low-density amorphous InGaZnO₄ (5.53 g/cm³), O atom (neighbours Ga at 1.84 Å (which has 4 O), In at 2.07 Å (5 O), In at 2.15 Å (5 O)), pristine, quenched model 6, 1 eV broadening, energies calibrated against the measured ZnO peak by r²SCAN with half a core hole (remark: such values missed their lab check; a learned potential made the glass) -> photon energy at which the O K-edge absorption cross section first reaches 0.25 Mb 531.57 eV, centre of gravity of the oxygen K-edge X-ray absorption spectrum over 528–548 eV 538.84 eV, position of the 1st of 3 absorption peaks at the O K edge 536.2 eV, O K-edge photoabsorption peak location (no. 2 of 3) 538.8 eV, energy of the 3rd of 3 peaks in the O K-edge XAS spectrum 547.1 eV
the reaction Ir(C2H4)2(acac)* → Ir(C2H4)(acac)* + C2H4* on Ir(111) precovered with 6.2 CH3 per nm², 1.61 nm² cell, acac: acetylacetonate by harmonic transition-state theory on rev-vdW-DF2 (remark: this method missed its lab check on clean surfaces' barriers; a lower path may have been missed; no saddle was found on the path; may be too fast, as any rise to the separated fragments isn't counted) -> log₁₀ of the forward rate constant kf (s⁻¹) at 200 °C -3.5, log₁₀ of the forward rate constant kf (s⁻¹) at 300 °C -0.5, log₁₀ of the forward rate constant kf (s⁻¹) at 400 °C 1.5, log10 of the reactive sticking coefficient at 300 °C, neglecting site blocking by the layer -13.0
indium zinc oxide (amorphous, 5 In per 1 Zn), O atom (bonded to 3 In and 1 Zn; 3.74 Å from the defect) at interstitial H (charge -1; as H on metal; nearest metals In at 1.8 Å, Zn at 1.9 Å, In at 2.8 Å, Zn at 2.9 Å and In at 2.9 Å) by r²SCAN (remark: not checked against measurements; a learned potential made the glass; usually not the lowest form at this charge; without the cell's charged background, about 0.2 eV higher per unit of positive charge; with the core hole its sign may differ) -> initial-state chemical shift of the O 1s binding energy from its mean in the defect-free film -0.17 eV, initial-state O 1s core-level binding energy shift relative to the same atom in the defect-free structure 0.00 eV
4H-silicon carbide (P6₃mc), arsenic interstitial by DD-RSH-CAM (remark: a lower state may be missing; the guest may have taken a host atom's site; this method missed its lab check) -> (2+/+) defect level above the top of the valence band 1.24 eV, (2+/+) defect level below the bottom of the conduction band 2.10 eV, (+/0) defect level above the top of the valence band 2.38 eV, (+/0) defect level below the bottom of the conduction band 0.96 eV, (0/-) defect level below the bottom of the conduction band 0.65 eV
gaseous GeMe3(NCO), name: (isocyanato)trimethylgermane by binary-encounter-Bethe (BEB) theory on G0W0 levels//ωB97X-D3(BJ) (remark: this method missed its lab check) -> σ_max (total electron-impact ionization) 17.4 Å²
rock-salt ZrN (Fm-3m), Pd on Zr's site by PBEsol (remark: a doubtful electronic state; not checked against measurements) -> formation energy change ΔE_form for a -1.5% hydrostatic change in cell volume 57 meV, formation energy change ΔE_form for a +1.5% hydrostatic change in cell volume -61 meV, change in defect formation energy at +2% biaxial strain in the (001) plane, most favorable orientation -231 meV, formation energy at -1% strain under [100] uniaxial stress relative to the unstrained crystal, energetically most favourable orientation -4 meV, formation energy at +1% strain under [100] uniaxial stress relative to the unstrained crystal, energetically most favourable orientation -54 meV
indium gallium oxide (amorphous, 1 In per 2 Ga), Ga atom (bonded to 4 O; to 5 O without the defect; 2.19 Å from the defect) at an O vacancy (charge +2; the missing O was bonded to 1 In and 2 Ga; nearest metals In at 2.1 Å, Ga at 2.2 Å, Ga at 2.4 Å, Ga at 3.0 Å and Ga at 3.7 Å) by HSE06 on r²SCAN geometries (remark: such values missed their lab check; a learned potential made the glass; includes a lasting rearrangement of the glass) -> C_Q(⁷¹Ga) 26.6 MHz
polar Pca2_1 Hf₀.₅Zr₀.₅O₂(001) slab between the (0001) faces of two zirconium electrodes shorted together, 8 cation planes thick, ordered alloy, hcp Zr strained to fit the film, abrupt single-domain model, polarization counted from cubic fluorite, polarized from bottom to top, with one O moved from the film's outermost layer into the electrode at the top interface, one per 79 Å², neutral cell by LDA on r²SCAN+rVV10 geometries (remark: the same calculation in r2SCAN+rVV10 missed its lab check; the electrode is strained by up to 6.6%; an electrode reconstructed) -> ΔE for O transfer (film → electrode) -0.59 eV
α-cristobalite SiO₂(101) with an F coverage of 4.9 nm⁻², ligand transfer F* + TiBr4 → Br* + TiFBr3, which hands Br to a top Si atom (originally bonded to 3 O and 1 F), 1.63 nm² surface cell by r²SCAN+rVV10 -> Bader charge of the reacting Si at the TS 3.26 e, Bader charge of the reacting F at the TS -0.77 e, Bader charge of the reacting Ti at the TS 1.98 e, Bader charge of the reacting Br at the TS -0.63 e
hydroxylated α-Al₂O₃(0001) slab carrying 15.3 bridging OH groups per square nanometer of surface, C atom (in C6H14O3V; bonded to H, O and 2 C; one of 2 alike) of the adsorbed product of the step O-H* + VO(OiPr)3 → O-VO(OiPr)2* + iPrOH, coverage 0.73 × 10¹⁴ cm⁻² by PBEsol ΔSCF on r²SCAN+rVV10 geometries (remark: not checked against measurements; the product may have lower forms) -> core-level C 1s binding-energy shift (relative to C bonded to H, O and 2 C in gaseous VO(OiPr)3) -0.78 eV
bilayer of a-ZrO₂ on top of a-Al₂O₃, Zr atom (bonded to 6 O at 2.04 to 2.31 Å; 3.6 Å from the defect's centre; 3.6 Å into the amorphous ZrO2 from the interface) at an O vacancy (charge +2; 4.2 Å into the amorphous ZrO2 from the interface) in a stack by HSE06 ΔSCF (remark: atoms' shifts narrowly missed their lab check; one small model of the interface; includes a wider rearrangement of the stack; atoms move off their sites) -> ΔBE(Zr 3d) vs. the interior mean of defect-free amorphous ZrO₂ 0.39 eV
surface reaction PtF₆* + Zn* ⟶ PtF₅* + ZnF* on the Pt(111) slab by rev-vdW-DF2 (remark: this method puts whole depositions too far uphill) -> ΔE_rxn (species adsorbed separately) -1.43 eV
AlN:Sb (4.17 cat%), layered hexagonal structure with the layers fixed flat, zero stress, one Al₄₆Sb₂N₄₈ special quasirandom structure (SQS) by r²SCAN+rVV10 (remark: not checked against measurements) -> lattice constant a 3.319 Å, c-axis lattice parameter 4.192 Å
α-quartz GeO2 (P3121), Si on Ge's site, charge 0, C2 symmetry, local vibrational mode: the 10th highest of 10, in a phonon gap by r²SCAN -> mode kinetic energy fraction on the 2nd-largest contributor of 4 nearby Ge atoms 0.04, fractional contribution of a nearby germanium atom to the kinetic energy of the mode (3rd highest of 4 such contributions) 0.03, squared amplitude of the normalised mass-weighted eigenvector on a nearby Ge atom (4th largest value among 4 such atoms) 0.03
AlH₂(hfac)* → AlH₂* + hfac* on the Cu(111) surface, hfac: hexafluoroacetylacetonate by harmonic transition-state theory on RPBE//rev-vdW-DF2 (remark: DFT didn't follow the whole path) -> log10 of the site-normalized backward rate constant in s⁻¹ at unit coverages, 300 °C 12.5, log10 of the probability of reaction per surface impingement from the gas at 300 °C -19.6
fluorinated (111) surface of cubic bixbyite In₂O₃, 3.4 F atoms/nm², reaction In* + F* + NH3(g) → In(NH2)* + HF(g) at a top In atom (originally bonded to 3 O and 3 F), 1.78 nm² surface cell by ωB97M-V//r²SCAN+rVV10 (remark: not checked against measurements) -> reaction energy for uptake of the ligand 0.56 eV
grain boundary diffusion of Cu along the Σ3(111)[11̄0] symmetric tilt boundary of fcc Rh by r²SCAN (remark: this method missed its lab check) -> segregation energy from the Rh lattice interior, most stable bulk site as reference (negative = stable segregation) -0.10 eV
elementary step HCOOH* ⟶ COOH* + H* on a Ru(0001) surface precovered with hexafluoroacetylacetonate at 1.3 nm⁻², 1.59 nm² cell, hfac: hexafluoroacetylacetonate by harmonic transition-state theory on RPBE//rev-vdW-DF2 (remark: any barrier to entering the layer is left out) -> log10 of the reactive sticking coefficient at 300 °C, neglecting site blocking by the layer -7.0
titanium disilicide (TiSi₂) (Cmcm), vacancy-assisted molybdenum migration, substituting for Ti, with an Ti vacancy partner, cell setting a < c < b by optB86b-vdW on r²SCAN geometries (remark: not checked against measurements) -> solute–vacancy binding energy (positive = attractive) 0.22 eV
nickel disilicide (NiSi₂) (Fm3̄m), one N atom captured by the Ni monovacancy, Ni vacancy creation plus N insertion beside 3 Si, chemical potentials set by N₂ gas and pure nickel by RPBE on rescaled r²SCAN geometries (remark: not checked against measurements) -> heat of solution without zero-point correction 2.95 eV, E_sol incl. r2SCAN ZPE 2.99 eV
(0001)-oriented beta-Si₃N₄ with surface concentrations of 6.0 NH₂/nm2 and 6.0 NH/nm2, reaction N-SiH(NMe2)2* + NH3 + NH3 → N-SiH(NH2)(NMe2)* + HNMe2 + NH3 (co-reactant's ligand exchange; following N-H* + SiH(NMe2)3 → N-SiH(NMe2)2* + HNMe2; the grafted Si is bonded to one NH of the surface), 1.50 nm² supercell by transition-state theory on HSE06-D3(BJ)//r²SCAN+rVV10 with a CCSD(T) cluster correction (remark: r2SCAN+rVV10 missed its lab check on barriers) -> common logarithm of the rate coefficient in s⁻¹ for reaction from the adsorbed state at T = 100 °C -13.8, common logarithm of the rate coefficient in s⁻¹ for reaction from the adsorbed state at T = 200 °C -9.0, common logarithm of the rate coefficient in s⁻¹ for reaction from the adsorbed state at T = 300 °C -5.9, common logarithm of the rate coefficient in s⁻¹ for reaction from the adsorbed state at T = 400 °C -3.7
hydroxylated β-Ga2O3(010), with 5.8 terminal OH and 5.8 bridging OH per nm², recoil ejection of H from the surface, kick along the outward normal to the H atom, which has 1 H-O bond to the surface and is outermost, 1.37 nm² cell at 0 K by r²SCAN -> r(H–O) of the bond to the substrate prior to the kick 0.96 Å, QTAIM charge of the kicked H atom prior to the kick 0.64 e, mean Bader charge on the bonded O neighbors before the kick -1.32 e
H diffusion along the coincidence interface of Ru(0001) with Ti(0001), surface cell ratio 16:13, misorientation 13.9°, Ti strain ε1 = 2.2%, ε2 = 2.2% by r²SCAN (remark: this method missed its lab check; an idealized interface; the defect probably lies lower away from the interface) -> migration activation energy Em of the H interstitial along [21̄1̄0] 0.48 eV, migration activation energy Em of the H interstitial along [011̄0] 0.48 eV
thermal ALD of CuAl2 on Al/Cu-terminated θ-CuAl2(101) from Cu(P(CH3)3)Cp, then AlH3(N(CH3)3), doses: 10 Pa for 2 s then 100 Pa for 10 s, with 5 s purges by a mean-field microkinetic model on r²SCAN+rVV10//rev-vdW-DF2 (worse than guessing on published processes) (remark: this model missed its lab check; the precursor already loosens a ligand as it lands; the model has no sink for the precursor's carbon, so any that stays limits growth; saturation is unsure, as dense layers rebuild the surface; the cycles deposit an excess of the co-reactant's metal, off the film's composition, with solid Al4C3 favoured; the amount may depend on the film's assumed reach; the co-reactant alone keeps depositing its own metal) -> net Al growth per cycle at 200 °C 1.3e+06 atoms/nm², net Cu growth per cycle at 200 °C 29 atoms/nm²